First-principles data

Crystal  Space group  System  lab value  Method  Result
chalcopyrite AgGaSe2  I-42d  -  electronic permittivity = 6.8 (chalcopyrite)  r2SCAN  ε<sub>∞</sub> (r2SCAN) 7.75
Y<sub>3</sub>CdN  Imma, #74  -  -  r2SCAN  ΔE<sub>f</sub> -1.01 eV atom⁻¹
Cs<sub>3</sub>Bi  Fm-3m, #225  -  density = 4.92 g/cm³ (β)  r2SCAN  D<sub>calc</sub> 4.91 g cm⁻³; energy relative to competing phases -81 meV per atom; cohesive energy (E<sub>coh</sub>) 1.58 eV atom⁻¹
LiMgAs  P4/nmm, #129  -  -  the RPA on a second structure type (on r²SCAN's orbitals)  RPA energy difference (half-Heusler minus reference structure) -140 meV per atom
Mg2VO4  I41/amd  (001) surface  -  r2SCAN  specific surface energy 1.05 J/m²
Zr<sub>2</sub>Se<sub>3</sub>  C2/m, #12  -  -  r2SCAN  ΔE<sub>f</sub> -1.58 eV atom⁻¹
CuZn<sub>2</sub>AlTe<sub>4</sub>  I-42m, #121  -  -  derived from DFT (r²SCAN)  energy gap E<sub>g</sub> of the r²SCAN calculation used as input to G₀W₀ 1.72 eV
SiClF3  P21  (101) surface  -  r²SCAN+rVV10  specific surface energy 0.09 J/m²
cubic MnZrF<sub>6</sub>  -  -  -  HSE06  computed electronic band gap 5.53 eV
rock-salt BaS  Fm-3m, #225  -  cohesive energy = 218 kcal/mol  AFQMC on cohesion (with the RPA's size correction)  auxiliary-field QMC cohesive energy E<sub>coh</sub> 4.89 eV atom⁻¹; relative correlation contribution to the cohesive energy 28 %
HfFeGe  P-62m, #189  -  -  r2SCAN  compression modulus 146 GPa
ordered SnTe<sub>0.25</sub>Se<sub>0.75</sub>  Pm, #6  -  -  r²SCAN+rVV10  mean atomic volume 28.6 Å^3/atom